Computed values

Q: What does r2SCAN give for W at the Σ19 (116)[1-10] symmetric tilt grain boundary in bcc Mo (1 solute atom per 0.61 nm²) (remark: this method missed its lab check)?
A: The segregation energy from a substitutional site in bulk Mo (negative if bound) (most stable site) is 0.00 eV.

Q: What does r2SCAN give for titanium segregated at the Mo(001)∥TiN(001) coincidence interface (substituting for Mo 1.8 Å from the interface plane, one solute atom per 0.79 nm², matched at 8:9 surface cells, rotated by 45°, TiN strained by -0.7% and -0.7%) (remark: not checked against measurements; an idealized interface, with no sites tried inside the TiN)?
A: The segregation energy from a substitutional site in bulk Mo (negative if bound) is 0.45 eV.